Crystal  Symmetry  Functional  Result
hexagonal zinc scandium nitride ZnSc4N3  P63/mmc  r2SCAN  ε″ (interband, 0.5 eV) 35; ε″ (interband, 0.75 eV) 18; ε″ (interband, 1 eV) 28; ε″ (interband, 1.25 eV) 19; ε″ (interband, 1.5 eV) 11; ε″ (interband, 2 eV) 3.4
tetragonal Ba2Pt4CuGa3 intermetallic  P-4m2  r2SCAN  ε″ (interband, 3 eV) 9.6; ε″ (interband, 5 eV) 5.4
Mg4ZnIn3  P4/mmm  r2SCAN  ε″ (interband, 3 eV) 7.3; ε″ (interband, 5 eV) 1.2
Ir2Si  Fm-3m  r2SCAN  ε″ (interband, 0.5 eV) 35; ε″ (interband, 0.75 eV) 45; ε″ (interband, 1 eV) 15; ε″ (interband, 1.25 eV) 7.6; ε″ (interband, 1.5 eV) 4.8; ε″ (interband, 2 eV) 8.0
orthorhombic zirconium iridium nitride Zr6IrN4  Cmcm  r2SCAN  ε″ (interband, 0.5 eV) 91; ε″ (interband, 0.75 eV) 42; ε″ (interband, 1 eV) 38; ε″ (interband, 1.25 eV) 32; ε″ (interband, 1.5 eV) 24; ε″ (interband, 2 eV) 16
La2AgAl2  C2/m  r2SCAN  ε″ (interband, 3 eV) 11; ε″ (interband, 5 eV) 6.8
Zn3In4  P6/mmm  r2SCAN  ε″ (interband, 0.5 eV) 125; ε″ (interband, 0.75 eV) 144; ε″ (interband, 1 eV) 83; ε″ (interband, 1.25 eV) 47; ε″ (interband, 1.5 eV) 32; ε″ (interband, 2 eV) 21
monoclinic Ba3Mg7Ga4 intermetallic  C2/m  r2SCAN  ε″ (interband, 0.5 eV) 71; ε″ (interband, 0.75 eV) 45; ε″ (interband, 1 eV) 35; ε″ (interband, 1.25 eV) 29; ε″ (interband, 1.5 eV) 26; ε″ (interband, 2 eV) 16